reaction [WO$_{4}$]²⁻ + C$_{6}$H$_{8}$O$_{7}$ ⇌ [WO$_{2}$(C$_{6}$H$_{5}$O$_{7}$)(OH)]²⁻ + H$_{2}$O in aqueous solution, ligand, in any protonation state: citrate by ωB97M-V/SMD//B3LYP-D4 with no outer waters (remark: not checked against measurements, and ωB97M-V/SMD's mean absolute error on binding constants is 8.1 log units) -> common logarithm of the reaction equilibrium constant at 25 °C 18.0, standard molar Gibbs energy of reaction at 25 °C -102.7 kJ mol⁻¹
Cl on O's site in amorphous In-Ga oxide (In:Ga = 3:1), Fermi level at the conduction band minimum, against ½Cl2 and ½O2 by r²SCAN (remark: a learned potential made the glass; not checked against measurements; some sites trap no further electrons) -> std. dev. of formation energy over sites, q = +1 0.37 eV
the first transition state in the aqueous cleavage of the Si-N bond of Si(NH2)2F-NHSiH3 (a cluster model of silicon nitride) by acid hydrolysis with H3O⁺, 3 further explicit waters, etchant at 1 mol/L, associative path; at this point: Si-O forms by B3LYP-D4/C-PCM -> length of the Si–N bond to the leaving group 1.684 Å, absolute value of the imaginary frequency 66 cm⁻¹, length of the partially formed Si-O bond 2.846 Å, bond angle between the attacking and departing groups 80 deg
isolated neutral Zn–Pt diatomic system, lowest state found, head-on (180° c.m. scattering), c.m. energies by scalar-relativistic CCSD(T) (remark: not checked against measurements; lacks spin-orbit coupling, which matters here) -> distance of closest approach at 1 eV 1.844 Å, distance of closest approach at 3 eV 1.751 Å, distance of closest approach at 10 eV 1.584 Å, distance of closest approach at 30 eV 1.378 Å, distance of closest approach at 100 eV 1.122 Å
ZnInGaO$_{4}$ [R3m], Ge replacing Ga, optimal growth conditions for doping, Ge at 0 eV and Ga at -1.11 eV on a chemical-potential scale where the pure elements are 0 by r2SCAN with HSE06 band edges (remark: not checked against measurements) -> defect formation energy ΔH$_{D}$,q (q = +1, E$_{F}$ = E$_{V}$) -2.52 eV, defect formation energy at mid-gap -1.01 eV
amorphous In-Zn mixed oxide with a molar In-to-Zn ratio of 1:3, Zn atom (bonded to 4 O at 1.92 to 2.03 Å) (the higher in coupling of 2 such), undefected host, quenched structure no. 3 by HSE06 on r2SCAN geometries (remark: such values missed their lab check; a learned potential made the glass) -> ⁶⁷Zn NQCC (C_Q) 22.6 MHz
β-Ga$_{2}$O$_{3}$ [C2/m], Si replacing Ga, Ga tetrahedral site, q = +1 by HSE -> Si self-force constant along the softest principal axis 37.9 eV/Å², middle eigenvalue of the on-site force-constant matrix of Si 43.5 eV/Å², on-site force constant of Si along the stiffest direction 44.8 eV/Å²
polar orthorhombic (Pca21) HfO2 with Zr on 50% of the cation sites, with the dopants filling adjacent cation planes in turn, normal to the polar phase's c axis, stress-free, Hf16Zr16O64 cell by r2SCAN+rVV10 -> mean Z* of Zr 5.33 e, mean Z* of Hf 5.25 e, mean Z* of O -2.65 e